Computed values

compound	symmetry	case	method	remark	result	observed
Cd2Ge2As3P	C2	-	PBEsol	-	reflectivity at 589 nm 41.07 %; refractive index at a wavelength of 589 nm 3.598; k at 589 nm 1.811; refractive index at a wavelength of 193 nm 1.185; k at 193 nm 2.392	-
benitoite-type BaSi4O9	-	Ga_Si (6-fold site), substituted fraction x = 1/8	TASK	-	reflectivity at 589 nm 2.863 %; refractive index at a wavelength of 589 nm 1.400; k at 589 nm 0.072; refractive index at a wavelength of 193 nm 1.630; k at 193 nm 0.001	-
Cu2ZnGeTe4	I-4	Cd_Cu (site 2 of 2), with 10% cadmium	PBEsol	-	reflectivity at 589 nm 36.32 %; refractive index at a wavelength of 589 nm 3.669; k at 589 nm 1.117; refractive index at a wavelength of 193 nm 1.353; k at 193 nm 2.234	-
Se2Te	C2	-	r2SCAN+rVV10	-	reflectivity at 589 nm 48.81 %; refractive index at a wavelength of 589 nm 4.921; k at 589 nm 1.841; refractive index at a wavelength of 193 nm 1.560; k at 193 nm 1.324	-
CdHgO2	Pmmn	-	r2SCAN+D3(BJ)	-	reflectivity at 589 nm 26.49 %; refractive index at a wavelength of 589 nm 2.858; k at 589 nm 0.817; refractive index at a wavelength of 193 nm 1.796; k at 193 nm 1.077	-
zinc blende HgTe	-	Sb_Hg, with 6.25% antimony	r2SCAN-L	doubtful: the k-mesh, or the interpolation on it, may be too coarse	reflectivity at 589 nm 36.09 %; refractive index at a wavelength of 589 nm 3.245; k at 589 nm 1.513	-
BaSr3IrS6	R-3c	-	PBEsol	-	reflectivity at 589 nm 27.37 %; refractive index at a wavelength of 589 nm 3.111; k at 589 nm 0.484; refractive index at a wavelength of 193 nm 2.038; k at 193 nm 1.686	-
Hf6Ga2N	P-3m1	-	r2SCAN	-	reflectivity at 589 nm 49.76 %; refractive index at a wavelength of 589 nm 3.052; k at 589 nm 2.807; refractive index at a wavelength of 193 nm 1.771; k at 193 nm 2.182	-
Ta3NbSeS11	Pm	-	MVS	-	reflectivity at 589 nm 36.32 %; refractive index at a wavelength of 589 nm 3.880; k at 589 nm 0.747; refractive index at a wavelength of 193 nm 2.058; k at 193 nm 2.180	-
Pd3Al	P4/mbm	-	r2SCAN	-	reflectivity at 589 nm 61.84 %; refractive index at a wavelength of 589 nm 3.253; refractive index at a wavelength of 193 nm 1.368; k at 193 nm 1.480	-
TiTeSe4O12	P-1	-	HSE06+BSE	-	reflectivity at 589 nm 17.03 %; refractive index at a wavelength of 589 nm 2.405	-
L12-ordered AgCu3	-	Ag_Cu⁰, 32-atom simulation cell	PBEsol	-	reflectivity at 589 nm 67.15 %; refractive index at a wavelength of 589 nm 1.115; k at 589 nm 3.017; refractive index at a wavelength of 193 nm 1.118; k at 193 nm 1.420	-
Y3AgZn2	P4/mmm	-	PBEsol	-	reflectivity at 589 nm 57.94 %; refractive index at a wavelength of 589 nm 2.185; k at 589 nm 3.261; refractive index at a wavelength of 193 nm 1.416; k at 193 nm 2.098	-
Ga5N3SeS2	Pmm2	-	r2SCAN	-	reflectivity at 589 nm 20.97 %; refractive index at a wavelength of 589 nm 2.684; k at 589 nm 0.110; refractive index at a wavelength of 193 nm 2.686; k at 193 nm 1.832	-
BN	F-43m	F substituting for N, 1 in 16	PBEsol	-	reflectivity at 589 nm 22.98 %; refractive index at a wavelength of 589 nm 1.266; k at 589 nm 1.200; refractive index at a wavelength of 193 nm 2.353; k at 193 nm 0.073	-
Pb2BaBN3	P4/mmm	-	r2SCAN	-	reflectivity at 589 nm 33.47 %; refractive index at a wavelength of 589 nm 3.474; k at 589 nm 0.933; refractive index at a wavelength of 193 nm 1.328; k at 193 nm 1.425	-
La2Pd7PtAl6	Pm	-	PBEsol	-	reflectivity at 589 nm 60.70 %; refractive index at a wavelength of 589 nm 1.434; k at 589 nm 2.945; refractive index at a wavelength of 193 nm 1.514; k at 193 nm 1.637	-
Fe2AlCd11	Cm	-	PBEsol	-	reflectivity at 589 nm 67.01 %; refractive index at a wavelength of 589 nm 3.643; k at 589 nm 4.756; refractive index at a wavelength of 193 nm 0.352; k at 193 nm 1.699	-
2H-SiC	P63mc	O substituting for C, 1 in 18	PBEsol	-	reflectivity at 589 nm 13.73 %; refractive index at a wavelength of 589 nm 2.139; k at 589 nm 0.255; refractive index at a wavelength of 193 nm 3.610; k at 193 nm 2.288	-
NaAgF2	P63/mmc	Cd_Na, substituted fraction x = 1/8	PBEsol	-	reflectivity at 589 nm 4.894 %; refractive index at a wavelength of 589 nm 1.563; k at 589 nm 0.067; refractive index at a wavelength of 193 nm 1.486; k at 193 nm 0.663	-
Cu3PS4	I-42m	Si_P, substituted fraction x = 1/4	PBEsol	-	reflectivity at 589 nm 28.41 %; refractive index at a wavelength of 589 nm 3.170; k at 589 nm 0.568; refractive index at a wavelength of 193 nm 2.320; k at 193 nm 1.549	-
α-Ta	-	-	SCAN	-	reflectivity at 589 nm 52.71 %; refractive index at a wavelength of 589 nm 1.846; k at 589 nm 2.741; refractive index at a wavelength of 193 nm 1.399; k at 193 nm 3.549	refractive index = 2.05 (at 579 nm)
Sc3Fe2RuSi3	Amm2	-	OFR2	-	reflectivity at 589 nm 49.76 %; refractive index at a wavelength of 589 nm 4.087; k at 589 nm 2.581; refractive index at a wavelength of 193 nm 1.770; k at 193 nm 2.091	-
ZrVB4	P6/mmm	-	OFR2	-	reflectivity at 589 nm 51.18 %; refractive index at a wavelength of 589 nm 2.751; k at 589 nm 2.910; refractive index at a wavelength of 193 nm 2.326; k at 193 nm 1.786	-